Calculated properties

| compound | case | theory | remark | result |
|---|---|---|---|---|
| gas-phase ion-pair formation e⁻ + GaMe2Et → GaMeEt⁺ + CH3⁻ + e⁻ | - | PBE0-D3(BJ)//ωB97X-D3(BJ) | not checked against measurements | thermochemical threshold energy at 0 K 9.01 eV |
| O-terminated TiN(111) with 1 ML O on the sites of the next N layer and H on 1/3 of the O atoms | tricarbonyl(1,3-cyclohexadiene)ruthenium adsorbed, in-plane cell area 0.93 nm² | r2SCAN+rVV10 | not checked against measurements | molecular adsorption energy (negative if bound) -0.90 eV |
| gaseous Nb(C8H9S)5 (C8H9S has SMILES Cc1cccc(C)c1[S-]) | from the crystal with space group P-1, 2 formula units per primitive cell | rev-vdW-DF2 | - | dipole moment 1.35 D; mean Nb-S bond length 2.400 Å |
| van der Waals stack of 5 WSe<sub>2</sub> sheets in the order AbA, BaB, AcA, CbC, BcB | anion positions in capital letters, lowest atomic plane first | rev-vdW-DF2 with spin-orbit coupling | not checked against measurements | valence band maximum relative to the vacuum above (at Γ) -5.072 eV; share of the valence band maximum on layer 1 from the bottom 1 %; share of the valence band maximum on layer 2 from the bottom 9 %; share of the valence band maximum on layer 3 from the bottom 32 %; share of the valence band maximum on layer 4 from the bottom 45 %; share of the valence band maximum on layer 5 from the bottom 13 % |
| gas-phase reaction SbCl2(OMe) → SbCl2 + OMe | - | PBE0-D3(BJ) | - | Sb-O distance to the leaving ligand in the reactant 1.925 Å; total Wiberg-Mayer bond order to the leaving ligand 0.81; relaxed force constant of the bond that breaks 343 N/m; Bader charge on the leaving ligand in the reactant -0.59 e; electronic dissociation energy to unrelaxed fragments 309 kJ/mol |
| polar orthorhombic (Pca21) Hf0.25Zr0.75O2 with Sr on 3.12% of the cation sites and compensating vacancies on 1.56% of the O sites | stress-free, one quasi-random Zr24Hf7SrO63 cell, single domain, axis 1 the long one and 3 along the polarization as counted from fluorite | DFT-LDA | not checked against measurements | elastic constant C11 388 GPa; elastic constant C22 373 GPa; elastic constant C33 364 GPa; elastic constant C23 126 GPa; elastic constant C13 128 GPa; elastic constant C12 159 GPa |
| N on S's site in free-standing monolayer WS2 (2H) under 2% biaxial compression | - | rev-vdW-DF2 | such values missed their lab check | transition level above valence band (+1/0) -0.39 eV; transition level below conduction band (+1/0) 2.26 eV; transition level relative to the vacuum level (+1/0) -6.23 eV; transition level above valence band (0/-1) 0.70 eV; transition level below conduction band (0/-1) 1.17 eV; transition level relative to the vacuum level (0/-1) -5.14 eV |
| cubic diamond (carbon) | In on a lattice site (In<sub>C</sub>), chemical potentials referenced to the elemental phases | HSE06 hybrid DFT | not converged with the cell's size; not checked against measurements | formation energy with Fermi level in mid gap 14.27 eV; most stable charge with Fermi level in mid gap -1 e; formation energy with Fermi level at valence band top (charge +1) 14.61 eV; formation energy with Fermi level at valence band top (charge 0) 15.34 eV; formation energy with Fermi level at valence band top (charge -1) 16.92 eV |
| O(2×1)/Mo(110) with threefold-hollow adsorption at θ_O = 0.5 | C atom (in CH3; bonded to 3 H, and to 2 Mo of the surface) of reacted InMe3 (split into CH3In (on Mo) and 2 × CH3 (on Mo)), adsorbed at a surface density of 0.89 × 10¹⁴ per cm² | PBEsol ΔSCF on r2SCAN+rVV10 geometries | not checked against measurements; other products may be lower | core-level C 1s binding-energy shift (relative to C bonded to 3 H and In in gaseous InMe3, after adding the adsorbate-free surface's work function) -0.74 eV |
| Al–F scission on Al/Ni-terminated NiAl(110) (*Al(CH<sub>3</sub>CH(CH<sub>2</sub>)CH<sub>3</sub>)F → *Al(CH<sub>3</sub>CH(CH<sub>2</sub>)CH<sub>3</sub>) + *F) | - | harmonic transition-state theory on r2SCAN+rVV10//rev-vdW-DF2 | the same calculation in rev-vdW-DF2 missed its lab check on barriers | log10 of the forward rate constant in s⁻¹ (200 °C) 4.4; log10 of the forward rate constant in s⁻¹ (300 °C) 5.9; log10 of the forward rate constant in s⁻¹ (400 °C) 7.0; log10 of the backward rate constant in s⁻¹ (300 °C, per site at unit coverages) 12.7 |
| Cu(100), with half a layer of Cl in fourfold hollows (c(2×2)) | reaction SiMe3(NMe2) → C5H14NSi* + H* (by C-H scission, on the surface's metal atoms; SiMe3(NMe2) = (dimethylamino)trimethylsilane), 10 Pa gas pressure, 1.01 nm² cell | transition-state theory on optB88-vdW//r2SCAN+rVV10 | r2SCAN+rVV10 missed its lab check on sticking probabilities | Arrhenius activation energy of the reaction from the adsorbed state (250 °C) 1.42 eV; log10 of the rate constant of the reaction from the adsorbed state in s⁻¹ (250 °C) -2.3; log10 of the reverse rate constant in s⁻¹ (250 °C) 5.4; log10 of the reaction probability per collision (250 °C) -12.9 |
| β-Si<sub>3</sub>N<sub>4</sub>(0001) with NH<sub>2</sub> and NH coverages of 6.0 and 6.0 nm⁻² | band of the bend of NH bonded to two Si (the lower in wavenumber of 2 such; one mode per cell) at the reacting site after the step N-H* + MoF6 → N-MoF5* + HF, 1.5 nm² per periodic cell | GGA-PBEsol | not checked against measurements; the product may have lower forms | infrared intensity (per cell, field normal to the surface) 0.0 km/mol |
| Ba<sub>2</sub>HfO<sub>4</sub> member of the Ruddlesden-Popper homologous series | (001)-oriented film under 0% biaxial strain, space group I4/mmm, axes of the ideal Ruddlesden-Popper cell with a ≤ b | r2SCAN+rVV10 | not checked against measurements | lattice constant a 4.152 Å; lattice constant b 4.152 Å; lattice constant c 13.436 Å; volume per formula unit 115.82 Å³; mean bond angle at the anions that join octahedra 180.0 degrees |
| the reaction Al(CH3CH(CH2)CH3)Br2* → Al(CH3CH(CH2)CH3)Br* + Br* on Al-terminated Al3Ti(110) | - | optB88-vdW//rev-vdW-DF2 | this method puts whole depositions too far uphill | reaction energy (each species adsorbed separately) 0.14 eV |
| nitrided SiO2 on Si(001) | Si atom (bonded to 4 O at 1.60 to 1.61 Å; 4.0 Å into the amorphous SiO2 from the interface) in a stack | HSE06 ΔSCF | atoms' shifts narrowly missed their lab check; one small model of the interface; the frozen core made Si's shifts 12% too large in test molecules; includes this model's interface dipole | core-level Si 2p binding-energy shift (relative to the mean line inside the Si) 3.78 eV |
| MoO<sub>2</sub>(NH<sub>2</sub>)Cl* dissociation to MoO<sub>2</sub>(NH<sub>2</sub>)* and Cl* on the Mo/N termination of β-Mo<sub>2</sub>N(001) | - | harmonic transition-state theory on optB88-vdW//rev-vdW-DF2 | the same calculation in rev-vdW-DF2 missed its lab check on barriers; the program warned about an electronic state | log10 of the forward rate constant in s⁻¹ (200 °C) 8.7; log10 of the forward rate constant in s⁻¹ (300 °C) 9.4; log10 of the forward rate constant in s⁻¹ (400 °C) 10.0; log10 of the backward rate constant in s⁻¹ (300 °C, per site at unit coverages) 12.5 |